Simulation summary

crystal	space group	functional	ΔHf [eV/atom]
Ru4PbSi3	#146	DFT-r2SCAN	-0.22